Calculated properties

Q: What does DFT (PBE) give for the titanium vanadium cobalt silicide TiVCo2Si2 (space group Pmc21) (ε_[001] = +2.4%, uniaxial)?
A: The computed VBM–CBM gap is 0.00 eV.

Task: estimate the rSCAN result for Sc2PCl (space group Fmmm) (pressure: 3 GPa).
Answer: computed VBM–CBM gap 0.00 eV

Task: estimate the GLLB-SC result for the barium cadmium fluoride Ba3CdF8 (space group Pm-3m).
Answer: computed VBM–CBM gap 8.54 eV

Q: What does DFT (PBEsol) give for the hafnium niobium titanium silicide HfNbTi2Si4 (space group Pmmm) (pressure: 7.5 GPa)?
A: The cell length a is 3.569 angstrom, the cell parameter along the b axis is 4.299 angstrom, the c is 7.549 angstrom, the ρ is 6.874 g cm⁻³, the average nearest-neighbour interatomic distance is 2.586 angstrom and the shortest Hf nearest-neighbour distance is 2.644 angstrom.

Task: estimate the SCAN result for the silver gold nitride AgAu2N (space group P4/mmm) (remark: without LO-TO splitting).
Answer: highest Γ-point phonon frequency 510 cm^-1

Q: What does DFT (PBEsol) give for the lead silicide PbSi (space group Pm-3m)?
A: The D(E) averaged from about 0.2 eV below to about 0.2 eV above EF is 0.613 states/eV per atom and the Fermi velocity averaged over the Fermi surface is 12.02 10⁵ m/s.

Task: estimate the DFT (PBEsol) result for In2GaP2As (space group Imm2) (remark: without LO-TO splitting).
Answer: highest Γ-point phonon frequency 332 cm^-1

Q: What does WC give for alpha-elemental boron (+2.4% [1-100]/[0001] shear strain)?
A: The computed smallest valence-to-conduction band gap at the same k-point is 1.684 eV.
As measured, B (amorphous) has a smallest direct gap of 1.38 eV (film, from spectral dependence of imaginary permittivity, optical constants).